## Ir growth on Ir(211) by thermal ALD with sequential exposures to Ir(hexafluoroacetylacetonate)(CO)2 and NH3, doses: 10 Pa for 2 s then 100 Pa for 10 s, with 5 s purges, hfac: hexafluoroacetylacetonate
a mean-field microkinetic model on rev-vdW-DF2 (worse than guessing on published processes) results
remark: this model missed its lab check; every site acts as a step edge in the model; the precursor already loosens a ligand as it lands; the model has no sink for the precursor's carbon, so any that stays limits growth; the precursor may go on decomposing, so the real window may end far lower; the film may be impure
lowest temperature of the ALD window (scanned from 50 to 400 °C): 275 °C

## thermal ALD of TiN on N/Ti-terminated TiN(100) from Ti(N(CH3)2)3Cp, then NH3, doses: 10 Pa for 2 s then 100 Pa for 10 s, with 5 s purges
a mean-field microkinetic model on optB88-vdW//rev-vdW-DF2 (worse than guessing on published processes) results
remark: this model missed its lab check; the model lacks some of a nitride's states, so a lack of growth may be false; growth from the precursor alone may be false; the model has no sink for the precursor's carbon, so any that stays limits growth
lowest temperature of the ALD window (scanned from 50 to 400 °C): 375 °C

## thermal ALD of Ru on Ru(10-11) from Ru(chd)(CO)3, then O3, doses: 10 Pa for 2 s then 100 Pa for 10 s, with 5 s purges, chd: 1,3-cyclohexadiene
a mean-field microkinetic model on optB88-vdW//rev-vdW-DF2 (worse than guessing on published processes) results
remark: this model missed its lab check; the precursor already loosens a ligand as it lands; the model has no sink for the precursor's carbon, so any that stays limits growth; saturation is unsure, as dense layers rebuild the surface
lowest temperature of the ALD window (scanned from 50 to 400 °C): 50 °C

## thermal ALD of Cu on Cu(111) from Cu(acac)2, then CH3CH2I, then H2, doses: 10 Pa for 2 s then 100 Pa for 10 s then 100 Pa for 10 s, with 5 s purges, acac: acetylacetonate
a mean-field microkinetic model on rev-vdW-DF2 (worse than guessing on published processes) results
remark: this model missed its lab check; the precursor already loosens a ligand as it lands; the model has no sink for the precursor's carbon, so any that stays limits growth; the precursor may go on decomposing, so the real window may end far lower; the film may be impure; by-products leave only because the model's crowding weakens their binding; the window has gaps
lowest temperature of the ALD window (scanned from 50 to 400 °C): 50 °C

## thermal atomic layer deposition of RhSi from [RhCl(CO)2]2 and then Si3H8 on the silicon-terminated RhSi(011) surface (MnP structure, b < a < c), doses: 10 Pa for 2 s then 100 Pa for 10 s, with 5 s purges
a mean-field microkinetic model on rev-vdW-DF2 (worse than guessing on published processes) results
remark: this model missed its lab check; growth from the precursor alone may be false; the model has no sink for the precursor's carbon, so any that stays limits growth; some by-products' volatility is assumed; saturation is unsure, as dense layers rebuild the surface; the window has gaps; a dose's limit may be the assumed depth at some temperatures; near this end, the deposit may be partly another silicide or the metal
lowest temperature of the ALD window (scanned from 50 to 400 °C): 125 °C

## Pt(CH2CHCH2)2/SiH4/H2 thermal ALD process for PtSi on Si-terminated PtSi(011) (b < a < c), doses: 10 Pa for 2 s then 100 Pa for 10 s then 100 Pa for 10 s, with 5 s purges
a mean-field microkinetic model on optB88-vdW//rev-vdW-DF2 (worse than guessing on published processes) results
remark: this model missed its lab check; growth from the precursor alone may be false; the model has no sink for the precursor's carbon, so any that stays limits growth; saturation is unsure, as dense layers rebuild the surface; the window has gaps; a dose's limit may be the assumed depth at some temperatures
lowest temperature of the ALD window (scanned from 50 to 400 °C): 125 °C